Nb5Ba2O9(001) (space group P4/mmm, #123), slab: large
functional: learned potential, on a structure that it relaxed and DFT didn't
E_ads(F) from an ML potential on its own relaxed geometry without DFT relaxation: -2.445 eV

Ga4SrO7(100) (space group C2/c, #15)
functional: learned potential, on a structure that it relaxed and DFT didn't
E_ads(F) from an ML potential on its own relaxed geometry without DFT relaxation: 1.17 eV

Ti2ZrGe(110) (space group P4_2/n, #86)
functional: learned potential, on a structure that it relaxed and DFT didn't
E_ads(F) from an ML potential on its own relaxed geometry without DFT relaxation: -2.57 eV